## orthorhombic Rh2Zn2H [Cmce, #64]
r2SCAN results
theoretical band gap Eg: 0.0 eV

## monoclinic BaFeTe3 [P21/c, #14]
r2SCAN results
theoretical band gap Eg: 0.1 eV

## rhombohedral ScGeS3 [R-3, #148]
HSE06 results
theoretical band gap Eg: 2.0 eV

## orthorhombic SrZnSnSe4 [Pnnm, #58]
r2SCAN results
theoretical band gap Eg: 1.9 eV
lab value: SrZnSnSe4 (orthorhombic): band gap 2.14 eV

## tetragonal YCu3Sb3 [P4/nmm, #129]
r2SCAN+rVV10 results
theoretical band gap Eg: 0.0 eV

## orthorhombic MgRu5 [Pbcm, #57]
r2SCAN results
theoretical band gap Eg: 0.0 eV

## monoclinic Hf2WO7 [P21, #4]
r2SCAN+rVV10 results
theoretical band gap Eg: 2.4 eV

## monoclinic CaBi2ZrS6 [P2/c, #13]
r2SCAN results
theoretical band gap Eg: 1.9 eV